DFT results

formula  system  functional  remark  result
Si(111), with one H on each top Si atom  etch step (*Si)SiH2F + HCl(g) → *SiH + SiH2ClF(g) (HCl breaking the last Si-Si back bond), 1.15 nm² cell  ωB97M-V//r2SCAN+rVV10 with a CCSD(T) cluster correction  not checked against measurements  binding energy of the reactant on the surface before reaction (negative if bound) -0.22 eV; reaction energy ΔE = E(separated products) − E(separated reactants) -0.79 eV; reaction energy to the adsorbed products, referenced to the separated reactants, excluding desorption -1.00 eV; energy to desorb the gaseous product 0.21 eV
OH-terminated α-cristobalite SiO2(101), 4.9 single SiOH/nm²  reaction Hf-O-H* + Hf(NMe2)4 → Hf-O-Hf(NMe2)3* + HNMe2 (next cycle's ligand exchange; following O-H* + HfCl4 → O-HfCl3* + HCl and then O-HfCl3* + H2O → O-HfCl2(OH)* + HCl and then O-HfCl2(OH)* + H2O → O-HfCl(OH)2* + HCl and then O-HfCl(OH)2* + H2O → O-Hf(OH)3* + HCl; the grafted Hf is bonded to one O and one OH of the surface), slab model with a 1.63 nm² lateral cell  r2SCAN+rVV10  not checked against measurements  pre-reaction adsorption energy, negative when bound -2.17 eV; overall reaction energy at the best site found, separated reactants to separated products -1.72 eV